First-principles data

Within rSCAN, Ca2AuO2Cl (R-3m) (+1% biaxial strain in the (0001) plane) is found to have an electron effective mass of 0.59 electron masses. C$_{4}$H$_{5}$Br$_{3}$O$_{3}$ (P$\bar{1}$) (P = 6 GPa) was studied in rVV10, where its electron effective mass equals 1.09 electron masses. KGdSeS (P2/m) was studied in LDA+U+SOC, where its electron effective mass equals 0.48 electron masses. C$_{4}$H$_{6}$N$_{2}$O$_{4}$ (P$\bar{1}$) (P = 3 GPa) was studied in r2SCAN+D3(BJ)-ATM (remark: doubtful), where its electron effective mass equals 3.95 electron masses. Within TASK, BGaO$_{4}$Sr (Pnma) is found to have an electron effective mass of 0.47 electron masses. C$_{4}$S$_{6}$ (P2$_{1}$/c) was studied in MGGAC (remark: doubtful), where its electron effective mass equals 1.60 electron masses. C$_{7}$H$_{9}$NO$_{2}$S (P1) (-0.75% biaxial strain parallel to (100)) was studied in r2SCAN+D3(BJ) (remark: doubtful), where its electron effective mass equals 2.50 electron masses. C$_{5}$H$_{4}$N$_{2}$O$_{3}$S$_{2}$ (P$\bar{1}$) (-1.2% biaxial strain parallel to (001)) was studied in HSE06+D3(BJ), where its electron effective mass equals 2.22 electron masses.